Computed values

With DFT-r2SCAN, we obtain for the recoil ejection of SiH from the surface of slab of Si$_{0.5}$Ge$_{0.5}$(100)-(2×1) with one H at each end of every surface dimer (T = 0 K, supercell area 1.22 nm², outward normal recoil of the whole SiH species, with its Si atom 1.47 Å deeper than the topmost atom and 3 Si–Ge bonds to the surface) (remark: Bader's method divides the host's own bonds unreliably) a Bader charge of the kicked Si (before the kick) of 0.91 e and a mean Bader charge of the Ge bonded to it (before the kick) of -0.13 e.
Calculations on N incorporated on the O sublattice in ferroelectric orthorhombic HfO$_2$ (at the 4a Wyckoff position with 3 Hf + 1 O neighbours, average distance 2.21 Å) with DD-RSH-CAM (remark: this method missed its lab check) yield a transition level above valence band (+4/+3) of 1.58 eV, a transition level below conduction band (+4/+3) of 5.53 eV, a transition level above valence band (0/-1) of 3.10 eV and a transition level below conduction band (0/-1) of 4.01 eV.
Calculations on water attack on cluster-modeled InP (In(OH)$_2$(H$_2$O)-PH$_2$) with In-P bond rupture in aqueous solution (no further explicit waters, etchant at 1 mol/L, hydrolysis) with PBE0-D3(BJ)/SMD//B3LYP-D4 (remark: this method missed its lab check; the change with temperature is unreliable; a lower path may exist; the metal has fewer neighbors than in many solids, so may react far more easily than its film; the metal may hold too few waters; ωB97M-V's barriers on metals are below measured ones) yield a log10 of the Eyring rate per bond in s⁻¹ (80 °C, in pure water) of -6.5 and a log10 of the Eyring rate per bond in s⁻¹ (160 °C, in pure water) of -3.8.
Calculations on gaseous NbFCl3 (name: trichlorofluoroniobium) with ωB97M-V without VV10//ωB97X-D3(BJ) (remark: not checked against measurements) yield a mean static electronic polarizability of 12.5 Å³.
With HSE06 (relaxed in HSE06), we obtain for self-trapped holes (a peroxide at charge +2) in amorphous In-Ga oxide (In:Ga = 1:2) (on atoms within a few Å of an O site at the top of the valence band, originally bonded to Ga at 1.84 Å, Ga at 1.87 Å, Ga at 1.89 Å) (remark: a learned potential made the glass; not checked against measurements, and a related check on crystals missed; one site in one model) an effective correlation energy U of -0.95 eV.
Calculations on Cu diffusing by the vacancy mechanism in VN (P$\bar{6}$m2, hexagonal) (on the V sublattice, in a pair with one V vacancy) with DFT-r2SCAN (remark: not checked against measurements; a structure wasn't relaxed in its final electronic state) yield a solute-vacancy binding energy (positive if they attract) of 0.36 eV.
Calculations on Li2PtSb (F-43m) (r2SCAN structure) with DFT-PBEsol yield a mean Fermi velocity of 8.66 ×10⁵ m/s.
With ωB97M-V//PBE0-D3(BJ), we obtain for the gas-phase reaction Zn(NMe2)2 + NH3 → Zn(NH2)(NMe2) + HNMe2 (remark: not checked against measurements; the barrier from the reactants' complex may be much higher) an activation enthalpy at 298 K (one step, from separated reactants) of 3.8 kJ/mol, a Gibbs energy of activation at 298 K and 1 bar (one step, from separated reactants) of 48 kJ/mol, a Gibbs energy of activation at 500 K and 1 bar (one step, from separated reactants) of 78 kJ/mol and a Gibbs energy of activation at 700 K and 1 bar (one step, from separated reactants) of 107 kJ/mol.
Calculations on dissociative electron ionisation of isolated AlCl2(AsH3) (products: AlCl2, AsH3⁺, 2 e⁻) with B2GP-PLYP-D3(BJ)//ωB97X-D3(BJ) (remark: not checked against measurements) yield a thermochemical threshold energy at 0 K of 10.09 eV.
With LC-ωPBE-D3(BJ)/SMD//B3LYP-D4 with no outer waters, we obtain for the aqueous conversion of [RuF2(OH)4]²⁻ (octahedral, triplet) to [RuF2(OH)4]²⁻ (octahedral, singlet) (remark: not checked against measurements) a standard Gibbs energy change at 25 °C of 81.3 kJ/mol.
Calculations on the C + Fe system (two neutral atoms in free space) (lowest electronic state located, positive if the negative end points away from Fe) with scalar-relativistic r2SCAN yield a dipole moment (0.8 Å apart) of 1.61 D, a dipole moment (0.9 Å apart) of -1.27 D, a dipole moment (1 Å apart) of -0.69 D, a dipole moment (1.1 Å apart) of -0.03 D, a dipole moment (1.2 Å apart) of 0.64 D and a dipole moment (1.3 Å apart) of 1.25 D.
With DD-RSH-CAM, we obtain for interstitial F in diamond-cubic Ge (Fd-3m) (remark: an unsure finite-size correction; a charge may not be stable; a lower state may be missing; spin-orbit coupling matters here, and is left out; this method missed its lab check) a transition level above valence band (+1/-1) of 0.07 eV and a transition level below conduction band (+1/-1) of 0.64 eV.